Simulation summary

Q: What does r²SCAN give for the (101) surface of FeUO4 (Pbcn)?
A: The surface energy is 1.07 J/m².

Task: estimate the r²SCAN result for the (011) facet of α-cristobalite GaO4P.
Answer: surface energy 0.92 J/m²

Task: estimate the r²SCAN result for the (411) facet of CrGa4 (Im-3m, No. 229) (spin-paired calculation).
Answer: surface energy 1.71 J/m²

Task: estimate the r²SCAN+rVV10 result for the (114) facet of As2In3LiS2 (P-4m2, No. 115).
Answer: surface energy 0.64 J/m²

Task: estimate the r²SCAN result for the (110) facet of InMnNiRh (F-43m, No. 216).
Answer: surface energy 1.60 J/m²

Q: What does r²SCAN give for the (331) facet of ordered Hf0.5Ti0.5Ru (Fm-3m, No. 225)?
A: The surface energy is 2.82 J/m².

Task: estimate the r²SCAN result for the (010) facet of Cu2HgSeSnTe3 (Cm, No. 8).
Answer: surface energy 0.34 J/m²

Q: What does r²SCAN give for the (011) facet of NaP5 (Pnma, No. 62)?
A: The surface energy is 0.57 J/m².

Task: estimate the r²SCAN+rVV10 result for the (210) surface of CaPbSe2 (P4/mmm).
Answer: surface energy 0.57 J/m²

Task: estimate the r²SCAN+rVV10 result for the (0001) facet of TaTe4Zr (P-3m1, No. 164).
Answer: surface energy 0.20 J/m²

Task: estimate the r²SCAN result for the (0001) facet of Ho3O6Sc (R-3, No. 148).
Answer: surface energy 1.48 J/m²

Task: estimate the r²SCAN result for the (011) facet of cotunnite-type H2Sr.
Answer: surface energy 0.58 J/m²